DFT results

zincblende cadmium sulfide by AFQMC on cohesion (against r2SCAN+rVV10) => change in cohesive energy on going from DFT to auxiliary-field QMC -0.12 eV atom⁻¹
RbKS2 in No. 189 by AFQMC on cohesion (against r2SCAN+rVV10) => change in cohesive energy on going from DFT to auxiliary-field QMC -0.05 eV atom⁻¹